Computed values

crystal & space group & system & functional & result \\
\hline
1T-PtSe$_2$ & P-3m1, no. 164 & 2D sheet, 2L & LDA+SOC & E$_{vac}$ − E$_{VBM}$ 5.0 eV \\
beta-MoB$_2$ & R-3m, no. 166 & (11-20) facet, d$_{slab}$ = 4.5 Å & LDA & vacuum work function 5.3 eV \\
cubic ordered Al$_{0.75}$Ga$_{0.25}$As & P-43m, no. 215 & - & PET-OMAD-S+D3(BJ) (machine-learned potential) & average volume per atom 22 Å³/atom \\
orthorhombic Zn$_3$O$_2$S & Imm2, no. 44 & (100) facet, d$_{slab}$ = 5.2 Å & HSE06@PBE & conduction band minimum below the vacuum level 3.9 eV \\
ScS & Immm & Zr substituting for Sc, under -0.75% of biaxial strain in the (110) plane, 6.25% Zr & PBE & average DOS within approximately ±0.4 eV of the Fermi level 0.513 states/eV per atom \\
rhombohedral TiNiSi$_4$ & R-3m, no. 166 & - & PBEsol & lattice parameter a 3.641 angstrom; lattice parameter c 22.65 angstrom; mass per unit volume 4.194 g/cm^3; average nearest-neighbor distance ⟨d$_{NN}$⟩ 2.353 angstrom; separation of the closest pair of atoms 2.284 angstrom \\
orthorhombic ordered In$_{0.75}$Al$_{0.25}$Te & Cmcm, no. 63 & - & PBE & enthalpy of formation -0.3 eV/atom \\
rhombohedral TiSiC$_2$ & R3m, no. 160 & neutral V$_\text{Ti}$ defect, 28 atoms/cell & HSE03 & calculated HOMO-LUMO gap 0.000 eV; total spin moment m$_s$ of the cell 2 Bohr magnetons; maximum spin magnetic moment on a single atom 0.385 Bohr magnetons \\
α-Si$_3$N$_4$ & P31c, no. 159 & S$_\text{N}$ defect (site 4 of 4), 1 out of 16 & PBE & lattice parameter a 7.891 angstrom; lattice parameter c 5.704 angstrom; mean dopant–neighbour distance over the 3 closest atoms 2.181 angstrom; relative change in mean atomic volume 2.892 % \\
trigonal SnPtSe$_4$ & P-3m1, no. 164 & neutral Pt$_\text{i}$ defect, 24 atoms/cell & optB88-vdW & average DOS within approximately ±0.4 eV of the Fermi level 0.229 states/eV per atom \\
YAlO$_3$ & - & (11-20)-oriented film, roughly 11 angstroms thick, using the ordered phase's crystallographic axes, outermost oxygen atoms replaced by sulfur & LDA & E$_{vac}$ − E$_{VBM}$ 7.4 eV \\
hexagonal RbC$_8$ & P6/mmm, no. 191 & (10-10) facet, d$_{slab}$ = 4.3 Å & LDA & average DOS within approximately ±0.2 eV of the Fermi level 0.197 states/eV per atom \\